Computed values

DFT-HSE06 gives Li4MnTe4 (space group I-42m) a cell volume per atom of 28.3 Å^3/atom.

DFT-HSE06 predicts that La2Sc4As2S (space group Cm) has a DOS near E_F (about ±0.2 eV) of 0.588 states/eV per atom.

r2SCAN+rVV10 gives V2Pt2Se5Te3 (space group P3m1) a DOS near E_F (about ±0.4 eV) of 0.473 states/eV per atom, a spin polarisation of the electronic states near the Fermi level of 66.46 % and a highest spin magnetic moment among all atomic sites of 1.696 μB.

LAK gives Rh2CuAl (space group P2/m) (remark: doubtful) a mean carrier speed at the Fermi energy of 4.411 10⁵ m/s.

DFT-r2SCAN gives MgB2S4 (space group I4/m) a cell volume per atom of 17.4 Å^3/atom.

DFT-PBEsol predicts that MnAu2Ga (space group Fm-3m) has a DOS near E_F (about ±0.2 eV) of 0.400 states/eV per atom, a mean carrier speed at the Fermi energy of 7.915 10⁵ m/s, a spin polarisation of the electronic states near the Fermi level of -19.80 %, an elastic constant C11 of 134.1 GPa, an elastic constant C12 of 134.2 GPa and an elastic constant C44 of 50.25 GPa.

DFT-r2SCAN gives HfTi3Se8 (space group C2/m) a cell volume per atom of 22.7 Å^3/atom.

RS-DDH gives Li3CrO8 (space group I-42m) a highest spin magnetic moment among all atomic sites of 1.396 μB.

SevenNet-0+D3(BJ) (machine-learned potential) gives C4H10F4GeS2 (space group P2_1/c) (at 1.5 GPa) (remark: without LO-TO splitting) a highest phonon wavenumber at q = 0 (without LO–TO splitting) of 3112 cm^-1.

DFT-HSE06 predicts that BaSr2CdTe4 (space group P2/m) (remark: doubtful: it includes the strain energy of another functional's geometry) has a ΔH_f of -1.50 eV per atom.

DFT-r2SCAN predicts that FeCu4Ni4 (space group I4/mmm) has a net magnetization of 0.58 μB/atom.

PET-OMat-S (machine-learned potential) predicts that GdNiSb2 (space group P4/nmm) (remark: without LO-TO splitting) has a highest phonon wavenumber at q = 0 (without LO–TO splitting) of 194 cm^-1.

MACE-MPA-0 (machine-learned potential) predicts that CoNi3TaGe (space group P3m1) has a ΔH_f of -0.24 eV per atom.

r2SCAN-L gives HfTaSnSe6 (space group Cm) (at 3 GPa) a DOS near E_F (about ±0.2 eV) of 0.234 states/eV per atom.

DFT-r2SCAN predicts that CdRhTe (space group F-43m) has a cell volume per atom of 21.6 Å^3/atom.

DFT-PBEsol gives NbCo6Al5 (space group Cmmm) a unit-cell edge length a of 4.069 Å, a b-axis lattice constant of 12.19 Å, a cell parameter along the c axis of 5.714 Å, a mass per unit volume of 6.816 g/cm^3 and a nearest-neighbor distance averaged over all atoms of 2.468 Å.

As measured, Xe (Fm-3m) has a = 6.24 Å (fcc, 88 K). As measured, Xe (solid, Fm-3m) has a density of 3.77 g/cm³ (solidified gas). HSE06+D3 gives Xe (space group Fm-3m) a unit-cell edge length a of 6.616 Å, a mass per unit volume of 3.012 g/cm^3, a nearest-neighbor distance averaged over all atoms of 4.678 Å and a shortest Xe nearest-neighbor distance of 4.678 Å.

DFT-r2SCAN predicts that LaRuPbSi (space group P2_1/m) (-1% uniaxial strain parallel to [010]) has a cell volume per atom of 22.4 Å^3/atom.

DFT-PBEsol predicts that Ti4CoPd (space group P4/mmm) has a ΔH_f of -0.38 eV per atom.

DFT-r2SCAN predicts that Li3AgLu4Se8 (space group P-3m1) has a ΔH_f of -1.76 eV per atom.

DFT-HSE06 gives Ca2Cu2ZnO2S2 (space group I4/mmm) a theoretical E_g of 2.19 eV.

DFT-r2SCAN predicts that Sr2Ta2O7 (space group C2/m) has a bulk modulus of 90 GPa.

rev-vdW-DF2 predicts that TiPtSe4 (space group P2/m) (at 1.5 GPa) has a cell volume per atom of 20.8 Å^3/atom.

DFT-PBEsol gives AuCu3-type YSn3 (space group Pm-3m) a lowest optical phonon frequency at Γ (imaginary shown as negative) of 76.09 cm^-1.

DFT-r2SCAN gives Co7Ni2 (space group P-31m) a DOS near E_F (about ±0.2 eV) of 0.894 states/eV per atom, a spin polarisation of the electronic states near the Fermi level of -70.95 %, a polycrystalline shear modulus in the Voigt-Reuss-Hill approximation of 98.23 GPa, a Young's modulus (Voigt–Reuss–Hill average) of 256.2 GPa, an elastic constant C11 of 386.9 GPa and an elastic constant C12 of 156.5 GPa.

DFT-r2SCAN gives YbNi2As2 (space group I4/mmm) ((100) biaxial strain, ε = -1%) an E_strain of 2.237 meV atom⁻¹ and an avg. in-plane stress (+ = tension) of -2.294 GPa.

rev-vdW-DF2 gives MoReS2Te2 (space group Imm2) (+1.6% biaxial strain in the (001) plane, other dimensions held) a theoretical E_g of 0.00 eV.

DFT-PBEsol gives VTaMnGe (space group F-43m) (lattice fixed to that of VCrMnGe) a DOS near E_F (about ±0.2 eV) of 1.004 states/eV per atom, a mean carrier speed at the Fermi energy of 2.921 10⁵ m/s and a highest spin magnetic moment among all atomic sites of 0.000 μB.

DFT-PBEsol predicts that Cr3NbHf2N6 (space group P3m1) has a net magnetization of 0.60 μB/atom.

BEEF-vdW predicts that Cd2AuZn3 (space group R-3m) ((0001) biaxial strain, ε = +2%) has a DOS near E_F (about ±0.2 eV) of 0.246 states/eV per atom.

DFT-PBEsol predicts that ZrRuCoGa (space group P4/nmm) has a DOS near E_F (about ±0.4 eV) of 0.486 states/eV per atom, a spin polarisation of the electronic states near the Fermi level of -1.36 % and a total energy with respect to the F-43m-ordered phase of -15.60 meV atom⁻¹.

DFT-r2SCAN predicts that Zr2MoSi2 (space group P4/mbm) has a ΔH_f of -0.85 eV per atom.